First-principles data

compound & symmetry & method & result \\
\hline
Y$_{2}$CuAl$_{7}$ & P4mm, no. 99 & DFT (r2SCAN) & ρλ product along the least favorable axis 25.9 ×10⁻¹⁶ Ω m² \\
Co5FeS8 & F-43m & hybrid DFT (HSE06) & calculated smallest direct gap 1.96 eV \\
BaMnF$_{5}$ & C2/c, no. 15 & r2SCAN+U & electron DOS mass m$_{de}$ 17 m₀; conduction band effective density of states N$_{c}$ at 300 K 1.8e+21 cm^-3; energy of the next same-spin conduction band above the lowest conduction band 1.72 eV; m$_{h}$ 3.3 m₀; valence-band density-of-states effective mass 13 m₀; effective density of states in the valence band at 300 K 1.1e+21 cm^-3 \\
ScFe2Al10 & Cmcm & DFT (r2SCAN) & mean atoms-in-molecules (AIM) charge on Sc 1.50 e; mean atoms-in-molecules (AIM) charge on Fe -4.52 e; mean atoms-in-molecules (AIM) charge on Al 0.75 e \\
Ca$_{3}$Ge(SO$_{4}$)$_{2}$(OH)$_{6}$·3H$_{2}$O & P6$_{3}$/mmc, no. 194 & r2SCAN shifted to the HSE06 gap & direct absorption onset at α = 1 μm⁻¹ 7.66 eV; calculated energy difference ΔE (absorption onset minus band gap) 0.88 eV; direct absorption onset at α = 10 μm⁻¹ 8.46 eV; direct absorption coefficient at 589 nm 0.00 per μm; limiting efficiency of a 0.5-micrometre-thick solar cell based on the direct absorption spectrum 0.0 % \\
Rb$_{3}$FeS$_{3}$ & Cmce, no. 64 & r2SCAN+rVV10 & E$_{hull}$ 0.0 meV/atom; cohesive energy 3.57 eV/atom; theoretical density 3.25 g/cc \\
lanthanum tetraphosphate & C222$_{1}$, no. 20 & DFT (r2SCAN) & enthalpy of formation -2.89 eV/atom \\
Na$_{2}$CaHgSb$_{2}$ & Pmc2$_{1}$, no. 26 & r2SCAN shifted to the HSE06 gap + SOC & refractive index along the a axis at 589 nm 3.85; refractive index n along [010] at λ = 589 nm 4.12; refractive index along the c axis at 589 nm 4.23 \\